Simulation summary

amorphous SiO2 with 4.1 OH per nm², bis(tert-butylimido)bis(dimethylamido)molybdenum adsorbed on a full inhibitor layer of acetic acid (bound by AcOH + OH* → C2H3O2* + H2O; 3.4 per nm²), less one molecule per cell,, 1.45 nm² cell by transition-state theory on rev-vdW-DF2//r2SCAN+rVV10 (remark: not checked against measurements; one patch of a glass that a learned potential made; the slab has a lower form; with estimated vibrations) => Arrhenius desorption activation energy of the intact molecule at 250 °C 0.70 eV, log10 of the molecular desorption rate constant in s⁻¹ at 150 °C 11.3, log10 of the molecular desorption rate constant in s⁻¹ at 250 °C 13.0